DFT results

We ran r2SCAN meta-GGA on an In atom (bonded to 5 O; 3.70 Å from the defect) at an O vacancy with one H 3.5 Å away (charge -1; as H on metal; the missing O was bonded to 1 In and 3 Zn; the metals nearest to the vacant site are Zn at 1.5 Å, Zn at 2.0 Å, Zn at 2.1 Å, In at 2.1 Å and In at 3.5 Å) in a-In-Zn-O (cation ratio In:Zn = 1:3) (remark: such values missed their lab check, which had only other elements; a learned potential made the glass; it may ionize in a larger cell; metals trap two of the electrons, and in HSE06 such forms are almost never as stable as charge +1) and found that its ¹¹⁵In C_Q is -162 MHz and its electric field gradient asymmetry parameter is 0.88.
When an In atom (bonded to 4 O; to 5 O without the defect; 3.68 Å from the defect) at an O vacancy (charge 0; the missing O was bonded to 3 Ga; nearest metals Ga at 1.4 Å, Ga at 1.6 Å, Ga at 2.3 Å, In at 3.2 Å and In at 3.7 Å) in a-In-Ga-O (cation ratio In:Ga = 1:2) is calculated with HSE06 on r2SCAN geometries (remark: such values missed their lab check, which had only other elements; a learned potential made the glass; includes a lasting rearrangement of the glass), the ¹¹⁵In C_Q is -374 MHz.
When an In atom (bonded to 6 O at 2.07 to 2.29 Å) in a-In-Ga-O (cation ratio In:Ga = 2:1) (melt-quench model no. 5, without defects) is calculated with LAK on r2SCAN geometries (remark: such values missed their lab check, which had only other elements; a learned potential made the glass), the ¹¹⁵In C_Q is -183 MHz.
We ran HSE06 on r2SCAN geometries on an In atom (with a share of the trapped electrons; neighbours O at 2.20, 2.21, 2.23 and 2.34 Å; nearest metal Ga at 2.82 Å; 4.95 Å from the defect) at an O vacancy holding one H (charge -1; as H on metal; the missing O was bonded to 2 In, 1 Ga and 1 Zn; nearest metals Zn at 2.0 Å, In at 2.2 Å, In at 2.3 Å, Ga at 2.5 Å and Ga at 3.3 Å) in amorphous In-Ga-Zn oxide (In:Ga:Zn = 4:1:1) (remark: such values missed their lab check, which had only other elements; a learned potential made the glass; it may ionize in a larger cell; metals trap two of the electrons, and in HSE06 such forms are almost never as stable as charge +1) and found that its ¹¹⁵In C_Q is 188 MHz and its electric field gradient asymmetry parameter is 0.68.